Computed values

r²SCAN predicts that Sc2Zr17Cu6Ga3Si25S4 (Amm2) has a D_calc of 5.35 g/cc, a formation energy with respect to competing phases of 25 meV per atom, a cohesive energy Ec of 5.48 eV/atom and a density of states at the Fermi level of 0.28 per eV per atom.